DFT results

Within r2SCAN+rVV10, Mg2Si3Te6S2 (Fmm2) is found to have a net moment of 0.00 μB/atom.

AlBN2 (P21) was studied in r2SCAN meta-GGA, where its density equals 2.94 g/cm³, its energy above competing phases equals 72 meV/atom and its cohesive energy equals 6.27 eV/atom.